Calculated properties

interstitial P in the subsurface of Al-terminated RuAl(100) (most stable subsurface site at depths of 2.15 to 4.3 Å, 1.4 P per nm²) was studied in r2SCAN+rVV10 on rescaled rev-vdW-DF2 geometries (remark: the same calculation in rev-vdW-DF2 missed its lab check on pure metals; metastable, as a structure with a displaced host atom lies over 1 eV lower), where its reaction energy ΔE for PH3(g) → absorbed P + 3/2 H2(g) (ΔE < 0 exothermic) equals 2.86 eV and its energy relative to the adsorbed state P* equals 4.24 eV. Within rev-vdW-DF2, interstitial C in the subsurface of Si-terminated NiSi2(111) (C in its lowest-energy position at depths up to 2.58 Å, 2.0 atoms nm⁻²) (remark: this method missed its lab check on pure metals) is found to have an energy of absorption of carbon with respect to gaseous CH4 minus 2 H2 (negative when exothermic) of 3.75 eV and an energy relative to the adsorbed state C* of 0.42 eV. Within RPBE on rescaled rev-vdW-DF2 geometries, subsurface interstitial O under the Ru(10-10) surface (1.4 O atoms/nm², most stable site 2.15 to 4.3 Å deep) (remark: the same calculation in rev-vdW-DF2 missed its lab check on pure metals) is found to have an absorption energy (O referenced to gas-phase H2O − H2, negative = exothermic) of 4.00 eV and an energy relative to the adsorbed state O* of 4.07 eV. atomic sulfur occupying a subsurface interstice of aluminum/scandium-terminated Al3Sc(111) (most stable subsurface site at depths of 2.15 to 4.3 Å, 1.1 S per nm²) was studied in BEEF-vdW on rescaled rev-vdW-DF2 geometries (remark: the same calculation in rev-vdW-DF2 missed its lab check on pure metals; metastable, as a structure with a displaced host atom lies over 1 eV lower), where its absorption energy (S referenced to gas-phase H2S − H2, negative = exothermic) equals 1.63 eV and its energy relative to the adsorbed state S* equals 3.77 eV.